{"formula": "gas-phase dissociation WF6(NHMe2) → WF5(NHMe2) + F", "xc": "PBE0-D3(BJ)//ωB97X-D3(BJ)", "remark": "not checked against measurements", "bond dissociation energy (BDE) at 0 K [eV]": 3.85}
{"formula": "the gas-phase dissociation EtNH2 → C2H5 + NH2", "case": "parent molecule: ethylamine", "xc": "r²SCAN-D4//ωB97X-D3(BJ)", "remark": "not checked against measurements", "bond dissociation energy (BDE) at 0 K [eV]": 3.23}
{"formula": "gas-phase dissociation PHMe2 → PHMe + CH3", "xc": "PBE0-D3(BJ)//ωB97X-D3(BJ)", "remark": "not checked against measurements", "bond dissociation energy (BDE) at 0 K [eV]": 2.99}
{"formula": "gas-phase dissociation RhMe(CO)4 → Rh(CO)4 + CH3", "xc": "ωB97M-V//ωB97X-D3(BJ)", "remark": "not checked against measurements", "bond dissociation energy (BDE) at 0 K [eV]": 2.04}
{"formula": "gas-phase dissociation BMe2(StBu) → BMe(StBu) + CH3", "xc": "r²SCAN-D4//ωB97X-D3(BJ)", "remark": "not checked against measurements", "bond dissociation energy (BDE) at 0 K [eV]": 3.80}
{"formula": "gas-phase dissociation Al(tBu) → Al + tBu", "xc": "r²SCAN-D4//ωB97X-D3(BJ)", "remark": "not checked against measurements", "bond dissociation energy (BDE) at 0 K [eV]": 2.14}
{"formula": "gas-phase dissociation Ta(NtBu)H3 → Ta(NtBu)H2 + H", "xc": "B2GP-PLYP-D3(BJ)//ωB97X-D3(BJ)", "remark": "not checked against measurements", "bond dissociation energy (BDE) at 0 K [eV]": 3.38}
{"formula": "gas-phase dissociation SiMe3(OH) → SiMe2(OH) + CH3", "xc": "ωB97M-V//ωB97X-D3(BJ)", "remark": "not checked against measurements", "bond dissociation energy (BDE) at 0 K [eV]": 4.05}
{"formula": "gas-phase dissociation TaF4(SMe) → TaF4 + SMe", "xc": "B2GP-PLYP-D3(BJ)//ωB97X-D3(BJ)", "remark": "not checked against measurements", "bond dissociation energy (BDE) at 0 K [eV]": 3.36}
{"formula": "gas-phase dissociation Zr(OiPr)2 → Zr(OiPr) + OiPr", "xc": "ωB97M-V//ωB97X-D3(BJ)", "remark": "not checked against measurements; a ground state's spin is unsure; spin-contaminated", "bond dissociation energy (BDE) at 0 K [eV]": 4.94}
{"formula": "vapor-phase NbCl5(OH2) splitting into neutral NbCl5 and H2O fragments", "xc": "B2GP-PLYP-D3(BJ)//ωB97X-D3(BJ)", "remark": "not checked against measurements", "bond dissociation energy (BDE) at 0 K [eV]": 0.63}
{"formula": "gas-phase dissociation CF2=CH → CF2 + CH", "case": "parent molecule: 2,2-difluorovinyl radical", "xc": "CCSD(T)//ωB97X-D3(BJ)", "remark": "not checked against measurements", "bond dissociation energy (BDE) at 0 K [eV]": 4.78}
{"formula": "gas-phase dissociation GaMe2(iBu) → GaMe2 + iBu", "xc": "ωB97M-V//ωB97X-D3(BJ)", "remark": "not checked against measurements", "bond dissociation energy (BDE) at 0 K [eV]": 3.10}
{"formula": "the gas-phase dissociation Y(OMe)2 → Y(OMe) + OCH3", "xc": "PBE0-D3(BJ)//ωB97X-D3(BJ)", "remark": "not checked against measurements", "bond dissociation energy (BDE) at 0 K [eV]": 4.41}
{"formula": "vapor-phase MoCl(CO)5 splitting into neutral MoCl(CO)4 and CO fragments", "xc": "r²SCAN-D4//ωB97X-D3(BJ)", "remark": "not checked against measurements", "bond dissociation energy (BDE) at 0 K [eV]": 1.19}
{"formula": "the gas-phase dissociation GeMe(NMe2) → GeMe + NMe2", "xc": "B2GP-PLYP-D3(BJ)//ωB97X-D3(BJ)", "remark": "not checked against measurements", "bond dissociation energy (BDE) at 0 K [eV]": 3.36}